Formula; Case; Functional; Remark; Result
Cu-for-Si substitution at the (211) twin boundary in C11b WSi2; areal solute density 1/0.85 nm⁻²; PBEsol; not checked against measurements; solute segregation energy to the energetically preferred site from a substitutional site in bulk WSi2 (negative if bound) -0.58 eV
S substituting for Si at the coincidence interface of tetragonal WSi2(110) with N-terminated TiN(111); solute occupying the most compressed Si site, one per 0.71 nm², surface cells matched 4:9, rotated by 0.2°, TiN strained 1.2% and 0.4%; r2SCAN; "not checked against measurements; an idealized interface, with no sites tried inside the TiN; the solute relaxes over 1 Å off that site"; ΔE_seg from a substitutional site in bulk WSi2 (negative = attractive) -0.22 eV